First-principles data

At the GGA-PBE level, a slab cut parallel to the (11-20) plane of ordered In<sub>0.5</sub>Al<sub>0.5</sub>P (about 8 Å thick ({110} on the underlying cubic axes), with Sb for the outermost P) shows a CBM depth below vacuum of 3.78 eV.
At the PBEsol0 level, In2AlBP4 (space group Cm) shows a calculated bandgap energy of 1.51 eV.